At the DFT (PBEsol) level, LuScTaNbO8 in P2 shows a mean distance from Lu to its 8 nearest neighbours of 2.422 Å and a mean distance from Sc to its 8 nearest neighbours of 2.377 Å.

At the DFT (PBEsol) level, monoclinic GeSiN2O in Cc shows a volume of 12.9 Å³/atom.

At the WC level, monoclinic Mg2Hg2ZnTe5 in Cm shows an electron effective mass of 0.07 m_e.

According to DFT (LDA), a (110)-cut slab of InP (with a thickness of about 12 Å) has an ionization potential of 5.33 eV.

According to DFT (LDA), the (110) surface of rutile (TiO2) (16.1 Å thin film) has a mean distance to the nearest neighbour of 1.879 Å, a distance between the film's outermost nuclei of 15.42 Å and a shortest distance between two atoms of 1.800 Å.

At the DFT (PBE) level, tetragonal CuAgAl2S4 in I-4 shows a longitudinal speed of sound in a polycrystal of 5.448 km/s, a transverse speed of sound in a polycrystal of 2.736 km/s and an elastic Debye temperature of 335.7 K.

At the PET-OMat-S (machine-learned potential) level, the (100) surface of tetragonal LaSbTe in P4/nmm (6.5 Å thin film) shows a surface energy of 0.82 J/m2.

At the SevenNet-0 (machine-learned potential) level, InAlPAs in R3m shows a volume of 24.9 Å³/atom.

According to DFT (PBEsol), the (11-20) surface of trigonal InGaBP3 in P3m1 (7.5 Å thin film) has a calculated band gap of 0.87 eV.

At the DFT (PBEsol) level, Cr3MnGaAl in P4mm shows an elastic constant C33 of 305.6 GPa, an elastic constant C44 of 121.5 GPa, a Poisson's ratio (Hill average) of 0.262, a longitudinal speed of sound in a polycrystal of 7.239 km/s, a transverse speed of sound in a polycrystal of 4.112 km/s and an elastic Debye temperature of 594.7 K.

According to DFT (PBE), a (001)-cut slab of NiCu4 (parent-cubic {311} orientation, with a thickness of about 11 Å) has a work function of 4.46 eV.

At the DFT (r2SCAN) level, the (110) surface of HfOs in Pm-3m (11.4 Å film) (remark: doubtful: it includes the strain energy of another functional's geometry) shows a surface energy of 2.85 J/m2.

According to DFT (PBEsol), Ti substituting for Lu (site 1 of 2) in LuGaO3 in P63cm (1 in 6) (remark: doubtful: the moment doesn't fit the electron count, so bands are partly filled on this k-mesh) has a net spin moment of the cell of 0.813 μB and a largest spin moment on one atom of 0.532 μB.

At the DFT (r2SCAN) level, the (001) surface of anatase HfO2 (5.3 Å thin film) shows an ionization potential of 6.12 eV.

At the DFT (PBE) level, the (110) surface of SnGe in F-43m (4.3 Å film, hydrogen-capped) shows an electron affinity of 3.52 eV.

At the DFT (PBEsol) level, the (11-20) surface of rhombohedral ZnSnBi2 in R3m (9.2 Å thin film) shows a mean distance to the nearest neighbour of 2.770 Å, a distance between the film's outermost nuclei of 7.698 Å and a shortest distance between two atoms of 2.679 Å.